Computed values

| Compound | Symmetry | Case | Method | Remark | Activation energy for Ru-vacancy-mediated diffusion at equilibrium under Ru-rich conditions, referenced to the most stable site [eV] | Q (V_Al mechanism, equilibrium, Ru-rich, from the most stable site) [eV] | Q (V_Ru mechanism, equilibrium, Al-rich, from the most stable site) [eV] | Activation energy for Al-vacancy-mediated diffusion at equilibrium under Al-rich conditions, referenced to the most stable site [eV] |
|---|---|---|---|---|---|---|---|---|
| Al₃Ru₂ | No. 139 | solute Ge atoms, chemical-potential range limited by precipitation of the pure elements or by vacancies forming spontaneously, without other compounds as competing phases | PBEsol on r2SCAN geometries | the same calculation in r2SCAN missed its lab check; this route is in doubt | 7.94 | 2.80 | 3.47 | 3.92 |